Simulation summary

Cu2S3SeSiZn (space group Cm, No. 8); r2SCAN; formation energy per atom: -0.6 eV atom⁻¹
Ir2Pt (space group P-3m1); r2SCAN+rVV10; formation energy per atom: 0.0 eV atom⁻¹
SrMg3Cd8Zn4Te16 (space group I-4); HSEsol; formation energy per atom: -0.7 eV atom⁻¹
AlO3V (space group R-3, No. 148); r2SCAN+U; formation energy per atom: -2.9 eV atom⁻¹
N4Ti4U (space group I4/m, No. 87); r2SCAN; formation energy per atom: -1.6 eV atom⁻¹
Hf3Te2 (space group P-3m1, No. 164); optB86b-vdW; formation energy per atom: -0.2 eV atom⁻¹
BaMnO4 (space group Pnma); r2SCAN+rVV10; formation energy per atom: -2.3 eV atom⁻¹ [measured: formation enthalpy -1225.9 kJ/mol, or -2.1176 eV/atom (single crystal, 298 K)]
Cd4SeS3 (space group P-43m); r2SCAN+rVV10; formation energy per atom: -0.8 eV atom⁻¹
LaNbSi (space group P4/nmm); PBEsol; formation energy per atom: -0.6 eV atom⁻¹
NiSnTm (space group Pnma, No. 62); r2SCAN+rVV10; formation energy per atom: -0.7 eV atom⁻¹
Sc3Ru2ZnC (space group P4/mmm); r2SCAN; formation energy per atom: -0.5 eV atom⁻¹
CrSb2Zr5 (space group I4/mcm, No. 140); r2SCAN; formation energy per atom: -0.5 eV atom⁻¹
Li4S8Sn3 (space group R-3m, No. 166); r2SCAN; formation energy per atom: -0.9 eV atom⁻¹
Ca3PbFe12Ti16O48 (space group R3); r2SCAN+U; formation energy per atom: -2.7 eV atom⁻¹
Ca7O32PdSn16 (space group Cm, No. 8); r2SCAN; formation energy per atom: -2.0 eV atom⁻¹
Ho2Ni2Pb (space group Cmmm); r2SCAN; formation energy per atom: -0.6 eV atom⁻¹
La6PdRh3 (space group P21/m, No. 11); r2SCAN+rVV10; formation energy per atom: -0.6 eV atom⁻¹
barium tantalum oxynitride (space group P4/mmm, No. 123); r2SCAN+rVV10; formation energy per atom: -2.7 eV atom⁻¹
Ba2Ir3O10 (space group C2/m); r2SCAN; formation energy per atom: -1.5 eV atom⁻¹
O3SbTl (space group R-3, No. 148); r2SCAN; formation energy per atom: -1.4 eV atom⁻¹
ordered Hf0.75Zr0.25N (space group P63/mmc, No. 194); PBEsol; formation energy per atom: -1.9 eV atom⁻¹
Ce2Co5Fe12 (space group R-3m, No. 166); r2SCAN; formation energy per atom: 0.0 eV atom⁻¹
Au2O8Sr5 (space group I4/mmm, No. 139); r2SCAN; formation energy per atom: -2.2 eV atom⁻¹
B2Rh2Sr (space group Fddd, No. 70); r2SCAN; formation energy per atom: -0.6 eV atom⁻¹